Formula; Space group; Functional; Result
Li8N2Te; I41md; r²SCAN; "principal EFG component Vzz at the N site -2.07 ×10²¹ V/m²; electric field gradient asymmetry η at the nitrogen nucleus 0.01; magnitude of CQ(N) 1.03 MHz; highest-frequency N NQR line 0.771 MHz; principal EFG component Vzz at the Te site 1.23 ×10²¹ V/m²; electric field gradient asymmetry η at the tellurium nucleus 0.54"
NiCrGe; P-62m; r²SCAN; (ρλ)_max (worst transport axis) 48.6 ×10⁻¹⁶ Ω m²